DFT results

r²SCAN predicts that SrAu2ZnGa2 (P-3m1) has a shear modulus of 25.4 GPa, a Young's modulus of 68.4 GPa, a Poisson ratio of 0.35, a density of 9.17 g/cm³, a hydrostatic bulk modulus of 71.5 GPa and a universal anisotropy index of 1.5.

r²SCAN gives Ba2CoAuN (P4/mmm) a shear modulus of 29.2 GPa, a Young's modulus of 75.4 GPa, a Poisson ratio of 0.29, a density of 7.59 g/cm³, a hydrostatic bulk modulus of 58.7 GPa and a universal anisotropy index of 1.9.

r²SCAN predicts that In6GaSn (P-1) has a shear modulus of 9.6 GPa, a Young's modulus of 26.7 GPa, a Poisson ratio of 0.40, a density of 7.03 g/cm³, a hydrostatic bulk modulus of 43.0 GPa and a universal anisotropy index of 4.1.

r²SCAN predicts that LaY2TaO7 (Cmcm) has a shear modulus of 92.8 GPa, a Young's modulus of 235 GPa, a Poisson ratio of 0.27, a density of 6.68 g/cm³, a hydrostatic bulk modulus of 166 GPa and a universal anisotropy index of 0.02.

r²SCAN+rVV10 gives baylissite (K2Mg(CO3)2·4H2O) a shear modulus of 10.9 GPa, a Young's modulus of 29.6 GPa, a Poisson ratio of 0.35, a density of 2.14 g/cm³, a hydrostatic bulk modulus of 30.6 GPa and a universal anisotropy index of 1.1. Measurements on it find a density of 2.01 g/cm³ (baylissite, measured specific gravity).

r²SCAN+rVV10 predicts that BaSrRhP (Amm2) has a shear modulus of 19.1 GPa, a Young's modulus of 51.0 GPa, a Poisson ratio of 0.34, a density of 5.62 g/cm³, a hydrostatic bulk modulus of 51.6 GPa and a universal anisotropy index of 1.0.

r²SCAN+rVV10 predicts that C6H8Br2HgN2 (P-1) has a shear modulus of 5.2 GPa, a Young's modulus of 13.6 GPa, a Poisson ratio of 0.31, a density of 3.34 g/cm³, a hydrostatic bulk modulus of 11.7 GPa and a universal anisotropy index of 3.0.

r²SCAN predicts that Ca4ScNb3N8 (R-3m) has a shear modulus of 145 GPa, a Young's modulus of 349 GPa, a Poisson ratio of 0.20, a density of 5.05 g/cm³, a hydrostatic bulk modulus of 193 GPa and a universal anisotropy index of 0.04.

r²SCAN+rVV10 gives Y4SbTe3 (I4/mmm) a shear modulus of 32.4 GPa, a Young's modulus of 83.8 GPa, a Poisson ratio of 0.29, a density of 6.14 g/cm³, a hydrostatic bulk modulus of 67.4 GPa and a universal anisotropy index of 3.2.

r²SCAN predicts that Zn(OH)2 (P212121) has a shear modulus of 17.1 GPa, a Young's modulus of 45.5 GPa, a Poisson ratio of 0.33, a density of 3.15 g/cm³, a hydrostatic bulk modulus of 45.1 GPa and a universal anisotropy index of 0.32. As measured, it has a density of 3.05 g/cm³ (orthorhombic, 298 K).

r²SCAN gives PdCuAg (Cmcm) a shear modulus of 43.3 GPa, a Young's modulus of 118 GPa, a Poisson ratio of 0.36, a density of 10.5 g/cm³, a hydrostatic bulk modulus of 142 GPa and a universal anisotropy index of 0.93.

r²SCAN gives Y4AgZn3 (R-3m) a shear modulus of 34.3 GPa, a Young's modulus of 87.9 GPa, a Poisson ratio of 0.28, a density of 5.97 g/cm³, a hydrostatic bulk modulus of 67.0 GPa and a universal anisotropy index of 0.46.